compound & symmetry & case & method & remark & defect formation energy [eV] \\
\hline
Co$_3$Cu$_3$Al$_8$ & P$\bar{1}$, #2 & neutral cobalt vacancy (V$_{Co}$) (13-fold site), vs. pure elements, 28 atoms/cell & r2SCAN & - & 1.09 \\
Au$_4$Cu$_3$ & I4/mmm, #139 & neutral gold on the copper site (Au$_{Cu}$) (13-fold site), supercell size: 35 atoms, chemical potential limit: Cu-rich & r2SCAN & - & 0.20 \\
KCd$_2$F$_5$ & Immm, #71 & neutral fluorine vacancy (V$_{F}$) (3-fold site), vs. pure elements, 32 atoms/cell & r2SCAN+rVV10 & - & 5.26 \\
Ru$_4$Ir$_4$Co & I4/mmm, #139 & neutral ruthenium vacancy (V$_{Ru}$), vs. pure elements, 27 atoms/cell & PET-OMat-S (machine-learned potential) & - & 2.30 \\
Hf3AlCN & P-3m1 & neutral Hf vacancy (next to 6 N), 48-atom cell, from the pure elements & BEEF-vdW & doubtful: it includes the strain energy of another functional's geometry & 2.28 \\
Ti$_4$RuNi$_3$Si$_4$ & Pm, #6 & neutral silicon on the titanium site (Si$_{Ti}$) (site 2 of 4), vs. pure elements, 24 atoms/cell & WC & doubtful: it includes the strain energy of another functional's geometry & 2.39 \\
ordered Mg$_{0.2}$Hg$_{0.8}$Se$_{0.2}$Te$_{0.8}$ & Imm2, #44 & neutral mercury vacancy (V$_{Hg}$) (site 4 of 4), vs. pure elements, 30 atoms/cell & OFR2 & doubtful: it includes the strain energy of another functional's geometry & 1.99 \\
BaScP$_2$O$_8$ & P$\bar{3}$m1, #164 & neutral lithium interstitial (Li$_{i}$), vs. pure elements, 36 atoms/cell & TM & doubtful: it includes the strain energy of another functional's geometry & -4.53 \\
CoPtNi$_6$ & P4/mmm, #123 & neutral platinum on the cobalt site (Pt$_{Co}$), vs. pure elements, 32 atoms/cell & r2SCAN & doubtful: it includes the strain energy of another functional's geometry & -0.07 \\
Mg$_3$Cd$_2$HgS$_6$ & Cm, #8 & neutral magnesium vacancy (V$_{Mg}$) (site 2 of 3), vs. pure elements, 36 atoms/cell & SevenNet-0 (machine-learned potential) & - & 4.93 \\
SrCa$_2$Pt & Pnma, #62 & neutral oxygen interstitial (O$_{i}$), vs. pure elements, 32 atoms/cell & optB86b-vdW & doubtful: it includes the strain energy of another functional's geometry & -5.51 \\
Ba$_5$TaN$_4$F$_2$ & Amm2, #38 & neutral barium vacancy (V$_{Ba}$) (4-fold site), vs. pure elements, 36 atoms/cell & PET-MAD-S 1.6 (machine-learned potential) & - & 0.37 \\
Cd$_3$HgZn$_3$S$_7$ & R3m, #160 & neutral cadmium vacancy (V$_{Cd}$) (site 2 of 3), vs. pure elements, 42 atoms/cell & PBEsol & - & 3.42 \\
Zr$_3$PdCu$_2$Al$_3$ & P31m, #157 & neutral zirconium on the copper site (Zr$_{Cu}$), vs. pure elements, 27 atoms/cell & rVV10 & doubtful: it includes the strain energy of another functional's geometry & 2.68 \\
CsRbHgSn & Amm2, #38 & neutral mercury vacancy (V$_{Hg}$), vs. pure elements, 32 atoms/cell & r2SCAN & - & 1.38 \\
Ga3AlSb4 & P-4m2 & neutral F interstitial, 32-atom cell, from the pure elements & PBEsol & doubtful & -2.34 \\